First-principles data

Calculations on an iron dopant on a gallium site neighboring a missing nitrogen atom (Fe_Ga–V_N) in wurtzite gallium nitride (charge 0, spin 2, about Cs symmetry, nucleus: Ga with 3 N at 1.94 Å, 3.08 Å from the atom with the most spin) with PBEsol on HSE06 geometries yield a quadrupole coupling eQVzz/h of ⁶⁹Ga of 40.6 MHz and a net spin on the atom (in its Voronoi cell) of 0.021 electrons.
With r2SCAN on HSE06 geometries, we obtain for a germanium dopant on a gallium site neighboring a missing gallium atom (Ge_Ga–V_Ga) in monoclinic gallium(III) oxide (charge -1, spin 1/2, on the Ga site with 4 O at a mean 1.84 Å and the Ga site with 4 O at a mean 1.84 Å, about Cs symmetry, nucleus: Ga with 4 O at 1.83 to 1.87 Å, 4.14 Å from the atom with the most spin, mean of 2 alike) (remark: this charge is never the stable one; the sign means little, as η is near 1) a quadrupole coupling eQVzz/h of ⁶⁹Ga of 15.7 MHz.
Calculations on a missing gallium atom (V_Ga) in InGaZnO₄ (IGZO) (space group P2/m) (Ga and Zn ordered in rows, charge -2, spin 1/2, about Cs symmetry, nucleus: Ga with 5 O at 1.81 to 2.15 Å, 2.15 Å from the atom with the most spin) with DD-PBE0 on HSE06 geometries (remark: this charge is never the stable one; a lower, rearranged state exists; the state is in doubt) yield a quadrupole coupling eQVzz/h of ⁶⁹Ga of -20.8 MHz and a net spin on the atom (in its Voronoi cell) of -0.005 electrons.
Calculations on a carbon dopant on an oxygen site neighboring a gallium dopant on a silicon site (C_O–Ga_Si) in alpha-quartz silica (space group P3₂21) (charge 0, spin 1/2, about C1 symmetry, nucleus: Ga with 2 O at 1.75 to 1.77 Å and 1 C at 1.89 Å, part of the defect, 1.89 Å from the atom with the most spin) with PBEsol on HSE06 geometries yield a quadrupole coupling eQVzz/h of ⁶⁹Ga of 111 MHz and a net spin on the atom (in its Voronoi cell) of 0.010 electrons.
With HSE06, we obtain for Ga on Zn's site next to a vacancy of Zn in wurtzite ZnO (space group P63mc) (charge 0, spin 1/2, about C1 symmetry, nucleus: Ga with 4 O at 1.80 to 1.90 Å, part of the defect, 4.77 Å from the atom with the most spin) a quadrupole coupling eQVzz/h of ⁶⁹Ga of -21.8 MHz, a field-gradient asymmetry η of 0.55 and a net spin on the atom (in its Voronoi cell) of 0.000 electrons.